amorphous In-Ga-Zn-O (In:Ga:Zn = 4:2:3), random O atom, pristine / r2SCAN with a full core hole (remark: such values missed their lab check; a learned potential made the glass) / onset energy E_onset of the O K absorption edge at 0.25 Mb (average of 32 site values, 1 eV broadening, calibrated against the measured ZnO peak) 531.85 eV / lowest site-resolved O K-edge NEXAFS onset (32 sites, threshold of 0.25 Mb, spectra broadened by 1 eV and calibrated to the experimental peak of ZnO) 531.11 eV / oxygen K-edge X-ray absorption threshold, highest of 32 sites, taken where the cross section reaches 0.25 Mb with 1 eV broadening and calibration against the measured peak of ZnO 532.85 eV / 1σ dispersion in the onset position of the oxygen K absorption edge over 32 sites 0.49 eV / arithmetic mean of the oxygen K-edge onsets of the 3 sites with bonds to 2 indium, 1 gallium and 1 zinc atoms (defined at 0.25 Mb, 1 eV spectral broadening, energy axis calibrated with the measured ZnO peak) 531.99 eV / mean O K-edge leading-edge position at 0.25 Mb for the 3 sites with 2 In and 1 Zn in the first coordination shell (1 eV broadening, calibrated to the experimental ZnO peak position) 531.43 eV
a-InGaZnO₄ (cooling rate 270 K/ps), hydroxyl's O at interstitial H (charge +1) / r2SCAN with half a core hole (remark: such values missed their lab check; a learned potential made the glass; some sites include a lasting rearrangement of the glass) / onset energy E_onset of the O K absorption edge at 0.25 Mb (average of 16 site values, 1 eV broadening, calibrated against the measured ZnO peak) 533.62 eV / lowest site-resolved O K-edge NEXAFS onset (16 sites, threshold of 0.25 Mb, spectra broadened by 1 eV and calibrated to the experimental peak of ZnO) 532.63 eV / oxygen K-edge X-ray absorption threshold, highest of 16 sites, taken where the cross section reaches 0.25 Mb with 1 eV broadening and calibration against the measured peak of ZnO 534.50 eV / 1σ dispersion in the onset position of the oxygen K absorption edge over 16 sites 0.49 eV / mean O K-edge leading-edge position at 0.25 Mb for the 3 sites with 2 In and 1 Zn in the first coordination shell (1 eV broadening, calibrated to the experimental ZnO peak position) 533.30 eV / mean O K-edge leading-edge position at 0.25 Mb for the 3 sites with 1 In and 1 Ga in the first coordination shell (1 eV broadening, calibrated to the experimental ZnO peak position) 533.72 eV
amorphous In-Ga-Zn-O (In:Ga:Zn = 2:1:1), O atom (of a hydroxyl; neighbours In at 2.17 Å (which has 6 O), In at 2.25 Å (6 O), In at 2.29 Å (6 O); H at 0.967 Å; 0.97 Å from the defect) at interstitial H (charge +1; as a hydroxyl; nearest metals In at 2.7 Å, In at 2.7 Å, In at 2.8 Å, In at 3.2 Å and Ga at 3.4 Å), broadening = 1 eV, energy calibrated to expt. ZnO peak / r2SCAN with half a core hole (remark: such values missed their lab check; a learned potential made the glass) / X-ray absorption onset E_onset at the O K edge (0.25 Mb criterion) 533.81 eV / O K-edge XAS intensity-weighted average energy (IWAE, 528–548 eV) 540.05 eV / O K-edge XAS peak position (1st of 2 peaks) 536.2 eV / hν at the 2nd of 2 O K-edge absorption maxima 540.0 eV
a-In-Zn-O (cation ratio In:Zn = 1:3), O atom (neighbours Zn at 1.99 Å (which has 5 O), Zn at 2.04 Å (4 O), Zn at 2.08 Å (4 O), In at 2.19 Å (6 O)), pristine, quenched model 4, 1 eV broadening, energies calibrated against the measured ZnO peak / r2SCAN with half a core hole (remark: such values missed their lab check; a learned potential made the glass) / X-ray absorption onset E_onset at the O K edge (0.25 Mb criterion) 531.40 eV / O K-edge XAS intensity-weighted average energy (IWAE, 528–548 eV) 538.77 eV / O K-edge XAS peak position (1st of 3 peaks) 533.4 eV / hν at the 2nd of 3 O K-edge absorption maxima 536.9 eV / E_peak (O K-edge absorption, peak 3 of 3) 544.9 eV
a-In-Ga-O (cation ratio In:Ga = 3:1), O atom (neighbours In at 2.14 Å (which has 6 O), In at 2.20 Å (5 O), In at 2.23 Å (5 O), In at 2.31 Å (5 O)), pristine, quenched model 3, 1 eV broadening, energies calibrated against the measured ZnO peak / r2SCAN with a full core hole (remark: such values missed their lab check; a learned potential made the glass) / X-ray absorption onset E_onset at the O K edge (0.25 Mb criterion) 531.40 eV / O K-edge XAS intensity-weighted average energy (IWAE, 528–548 eV) 538.07 eV / O K-edge XAS peak position (1st of 4 peaks) 532.9 eV / hν at the 2nd of 4 O K-edge absorption maxima 538.6 eV / E_peak (O K-edge absorption, peak 3 of 4) 541.2 eV / E_peak (O K-edge XAS, peak 4 of 4) 544.5 eV
amorphous In-Ga-Zn-O (In:Ga:Zn = 2:1:2), O atom (neighbours Zn at 1.93 Å (which has 4 O), In at 2.07 Å (4 O), Zn at 2.14 Å (5 O), In at 2.55 Å (5 O)), defect-free melt-quenched model 1, after rearrangement to a lower-energy configuration, 1 eV broadening, energies calibrated against the measured peak of ZnO / r2SCAN with a full core hole (remark: such values missed their lab check; a learned potential made the glass) / X-ray absorption onset E_onset at the O K edge (0.25 Mb criterion) 531.36 eV / O K-edge XAS intensity-weighted average energy (IWAE, 528–548 eV) 538.04 eV / O K-edge XAS peak position (1st of 3 peaks) 533.1 eV / hν at the 2nd of 3 O K-edge absorption maxima 537.3 eV / E_peak (O K-edge absorption, peak 3 of 3) 543.6 eV
amorphous In-Ga-Zn oxide (In:Ga:Zn = 10:1:1), O atom (neighbours Zn at 1.93 Å (which has 4 O), In at 2.05 Å (5 O), In at 2.08 Å (6 O)), defect-free, quenched sample 1, 1 eV broadening, energy scale calibrated to ZnO's measured peak / r2SCAN with half a core hole (remark: such values missed their lab check; a learned potential made the glass) / X-ray absorption onset E_onset at the O K edge (0.25 Mb criterion) 531.21 eV / O K-edge XAS intensity-weighted average energy (IWAE, 528–548 eV) 538.34 eV / O K-edge XAS peak position (1st of 3 peaks) 532.9 eV / hν at the 2nd of 3 O K-edge absorption maxima 536.0 eV / E_peak (O K-edge absorption, peak 3 of 3) 538.6 eV
In₂O₃ (amorphous), O atom (of a hydroxyl; neighbours In at 2.18 Å (which has 6 O), In at 2.23 Å (5 O), In at 2.36 Å (6 O); H at 0.984 Å; 0.98 Å from the defect) at interstitial H (charge +1; as a hydroxyl; nearest metals In at 2.5 Å, In at 2.6 Å, In at 2.9 Å, In at 3.1 Å and In at 3.3 Å), broadening = 1 eV, energy calibrated to expt. ZnO peak / LAK with a full core hole on r2SCAN geometries (remark: such values missed their lab check; a learned potential made the glass; the structure isn't a minimum in HSE06) / X-ray absorption onset E_onset at the O K edge (0.25 Mb criterion) 533.58 eV / O K-edge XAS intensity-weighted average energy (IWAE, 528–548 eV) 538.88 eV / O K-edge XAS peak position (1st of 2 peaks) 535.7 eV / hν at the 2nd of 2 O K-edge absorption maxima 538.0 eV
amorphous In-Ga-Zn-O (In:Ga:Zn = 5:1:6), mean spectrum of 8 random O atoms, pristine, quenched model 4, 1 eV broadening, energies calibrated against the measured ZnO peak / r2SCAN with a full core hole (remark: such values missed their lab check; a learned potential made the glass) / X-ray absorption onset E_onset at the O K edge (0.25 Mb criterion) 531.63 eV / O K-edge XAS intensity-weighted average energy (IWAE, 528–548 eV) 538.45 eV / O K-edge XAS peak position (1st of 2 peaks) 533.5 eV / hν at the 2nd of 2 O K-edge absorption maxima 535.3 eV
a-In-Ga-O (cation ratio In:Ga = 1:1), O atom (neighbours In at 2.09 Å (which has 5 O), In at 2.09 Å (5 O), In at 2.15 Å (6 O); 2.42 Å from the defect) at an O vacancy (charge +2; the missing O was bonded to 3 In and 1 Ga; nearest metals Ga at 2.0 Å, In at 2.3 Å, In at 2.5 Å, In at 2.7 Å and In at 3.3 Å), broadening = 1 eV, energy calibrated to expt. ZnO peak / r2SCAN with half a core hole (remark: such values missed their lab check; a learned potential made the glass) / X-ray absorption onset E_onset at the O K edge (0.25 Mb criterion) 530.84 eV / O K-edge XAS intensity-weighted average energy (IWAE, 528–548 eV) 538.15 eV / O K-edge XAS peak position (1st of 3 peaks) 532.3 eV / hν at the 2nd of 3 O K-edge absorption maxima 534.1 eV / E_peak (O K-edge absorption, peak 3 of 3) 539.7 eV
amorphous In-Ga-Zn-O (In:Ga:Zn = 1:1:4), mean spectrum of 8 random O atoms, pristine, quenched model 1, 1 eV broadening, energies calibrated against the measured ZnO peak / r2SCAN with half a core hole (remark: such values missed their lab check; a learned potential made the glass) / X-ray absorption onset E_onset at the O K edge (0.25 Mb criterion) 531.74 eV / O K-edge XAS intensity-weighted average energy (IWAE, 528–548 eV) 538.84 eV / E_peak of the O K-edge absorption (single peak) 536.9 eV
amorphous In-Ga-Zn oxide (In:Ga:Zn = 1:3:2), O atom (neighbours Ga at 1.82 Å (which has 4 O), Zn at 2.03 Å (4 O), In at 2.13 Å (5 O), Zn at 2.37 Å (5 O)), defect-free, quenched sample 4, rearranged to a lower form, 1 eV broadening, energy scale calibrated to ZnO's measured peak / r2SCAN with a full core hole (remark: such values missed their lab check; a learned potential made the glass) / X-ray absorption onset E_onset at the O K edge (0.25 Mb criterion) 532.22 eV / O K-edge XAS intensity-weighted average energy (IWAE, 528–548 eV) 538.42 eV / O K-edge XAS peak position (1st of 3 peaks) 534.3 eV / hν at the 2nd of 3 O K-edge absorption maxima 537.5 eV / E_peak (O K-edge absorption, peak 3 of 3) 539.4 eV